Calculations on TaCs2I4Br2 (space group C2/m) with r2SCAN+rVV10 yield a magnetic moment of 0.0 μ_B/atom.
With HSE06, we obtain for Bi2InCs3 (space group Ibam) a theoretical bandgap of 0.7 eV.
Calculations on C15H13ClN2O2 (space group P-1) with r2SCAN+rVV10 yield a c-axis hole mass m_h,c of 2.3 m₀ and a hole effective mass at 16° from [110] of 7.9 m₀.
Calculations on Ir4RhFe (space group Pmmm) with r²SCAN yield a Fe 3d contribution to N(E_F) in states per eV per Fe atom of 0.72, a Rh 4d contribution to N(E_F) in states per eV per Rh atom of 0.80 and an Ir 5d contribution to N(E_F) in states per eV per Ir atom of 0.90.